Calculated properties

HSE06 on r2SCAN geometries run on a-In–Ga–Zn–O with cation ratio In:Ga:Zn = 5:1:6, O atom (bonded to 1 In and 3 Zn; 3.19 Å from the defect) at interstitial H (charge +1; as a hydroxyl; nearest metals Zn at 2.6 Å, Zn at 2.6 Å, In at 2.6 Å, Zn at 2.8 Å and Zn at 2.8 Å) (remark: such values missed their lab check; a learned potential made the glass; includes a lasting rearrangement of the glass) finished: C_Q(¹⁷O) = 3.70 MHz
vdW-DF2 run on W(NtBu)2(NMe2)2 adsorbed on bare W(110), coverage 0.67 per nm², reacted: split into WC10H24N3 (on W) and C2H6N (on W), 1 W-N bond opened (remark: the same calculation in r2SCAN+rVV10 missed its lab check; other products may be lower) finished: reactive adsorption energy from the gas (negative if exothermic) = -3.11 eV
RPBE on rescaled r2SCAN geometries run on molybdenum phosphide (P6̄m2, no. 187), free-standing wire, 0.95 nm across and running along [21̄1̄0],, 16 atoms per repeat, as Mo8P8 finished: largest local magnetic moment on any atom = 0.74 μ_B, minimum local magnetic moment (negative if antiparallel to the largest) = -0.04 μ_B, net magnetic moment per 16-atom cell (sum of atomic moments) = 1.10 μ_B
optB88-vdW//r2SCAN+rVV10 run on amorphous Si₃N₄, surface groups: 4.3 NH₂/nm² + 4.3 NH/nm², reaction N-H* + MoO2Cl2 → N-MoO2Cl* + HCl at a full inhibitor layer of CF3C2H4SH (bound by CF3C2H4SH + NH2* → C3H4SF3* + NH3; 3.4 per nm²), 1.16 nm² cell (remark: not checked against measurements; its edge-sharing tetrahedra may be unusually reactive; one patch of a glass that a learned potential made; the separated products may be too high; the slab has a lower form) finished: reaction energy from the separated reactants to the separated products = 0.89 eV
ωB97X-D3(BJ) run on gaseous GeF2(OH)⁺, singlet, cation of: difluoro(hydroxo)germanium finished: ZPE = 0.515 eV, ω_min (harmonic) = 211 cm-1, highest normal-mode frequency (harmonic) = 3744 cm-1
rev-vdW-DF2 run on CH₃O on the Sc/Si-terminated ScSi(010) surface (c < a < b setting) (remark: this method missed its lab check) finished: reaction energy to form it from the gases CH₄, H₂O and H₂ = -0.69 eV
RPBE//rev-vdW-DF2 run on conversion of adsorbed CHCHCHCHC and adsorbed oxygen into adsorbed CCHCHCHC and adsorbed OH on Ru(0001) (remark: not checked against measurements) finished: energy of reaction with all species adsorbed separately = 0.25 eV
r2SCAN+rVV10//rev-vdW-DF2 run on reaction Ti(N(CH3)2)(Cp)* → Ti(N(CH3)2)* + (Cp)* on Si/Ti-terminated C54-TiSi2(131) (axes a < b < c) (remark: this method puts whole depositions too far uphill) finished: energy of reaction with all species adsorbed separately = 1.03 eV